DFT results

Within HSE06 hybrid DFT, PtPdSi2 (R3m) (remark: doubtful: it includes the strain energy of another functional's geometry) is found to have a ΔE$_f$ of -0.38 eV/atom.

Within WC, Ga2SeTe2 (Imm2) (remark: doubtful: it includes the strain energy of another functional's geometry) is found to have a ΔE$_f$ of -0.35 eV/atom.